DFT results

| Formula | Space group | System | Theory | Result |
|---|---|---|---|---|
| TaSi₂ | P6₂22, #180 | substitutional Cr impurity at the Si site | optB86b-vdW on r²SCAN geometries | local magnetic moment on Cr 2.29 Bohr magnetons |
| Ti₅Si₃ | P6₃/mcm, #193 | migration of the Cr interstitial | PBEsol on r²SCAN geometries | local magnetic moment on Cr in the transition state 0 Bohr magnetons |